1. monoclinic Zn4PF5 (P2, No. 3): r2SCAN+rVV10 calculated lowest direct bandgap 1.08 eV